When MgHg2S3 (space group Cc) is calculated with HSE, the calculated smallest direct gap is 1.639 eV and the hole mass (harmonic mean over directions) is 0.380 m_e.